Task: estimate the PBE result for β-BaCu₄S₃.
Answer: theoretical band gap 0.00 eV

Task: estimate the r2SCAN+U result for K₂CrOF₅ in Cmcm.
Answer: density 2.97 g/cm³ and energy above competing phases 36 meV/atom